Computed values

Q: What does r²SCAN+rVV10 give for NpPd₂Sb in P6₃/mmc?
A: The heat of formation is -0.73 eV/atom.

Task: estimate the r²SCAN+rVV10 result for GaSn₃As₅ in R3m.
Answer: heat of formation -0.12 eV/atom

Task: estimate the r2SCAN result for ThVN3 in R3m.
Answer: heat of formation -1.44 eV/atom

Q: What does HSE06 give for LaMn₃AlN₄ in P4₂/m?
A: The heat of formation is -0.89 eV/atom.